DFT results

| formula | space group | functional | ratio of absorption cross-section to particle volume for a small sphere suspended in water at wavelengths of 400 to 700 nm [μm²/μm³] | ratio of absorption cross-section to particle volume for a small sphere suspended in water at wavelengths of 700 to 1350 nm [μm²/μm³] |
|---|---|---|---|---|
| Mg4Ir2B3 | C2/m | r2SCAN | 17 | 11 |
| monoclinic Sr2CuAg2 | C2/m | r2SCAN | 35 | 6.9 |
| trigonal YNi3As2 | P-3m1 | r2SCAN | 19 | 9.9 |
| tetragonal Ba2Zn4InGa3 | P-4m2 | r2SCAN | 15 | 7.1 |
| rhombohedral Au3Sb2 | R-3m | r2SCAN | 7.2 | 1.8 |
| PdPtAgIn | F-43m | r2SCAN | 28 | 5.1 |
| monoclinic Ca3Ag2Al4 | C2/m | r2SCAN | 23 | 4.2 |
| orthorhombic MgPd4Te | Amm2 | r2SCAN | 20 | 5.2 |